DFT results

MoO2F2 adsorbed on C2H5-precovered Mo(110) with 3.6 C2H5 per nm², lateral cell area: 1.12 nm² | RPBE//rev-vdW-DF2 (remark: the same calculation in rev-vdW-DF2 missed its lab check on clean surfaces) | adsorption energy E_ads (negative = bound) -2.04 eV
low-density amorphous InGaZnO4 (5.24 g/cm³), O atom (bonded to 1 In and 2 Ga; 3.00 Å from the defect) at an O vacancy with one H 2.1 Å away (charge -1; as H on metal; the missing O was bonded to 2 Ga and 1 Zn; the metals nearest to the vacant site are Ga at 1.4 Å, Ga at 1.4 Å, Zn at 1.9 Å, Ga at 3.8 Å and In at 3.8 Å) | LAK on r2SCAN geometries (remark: such values missed their lab check; a learned potential made the glass; metals trap two of the electrons, and in HSE06 such forms are almost never as stable as charge +1) | ¹⁷O C_Q 3.90 MHz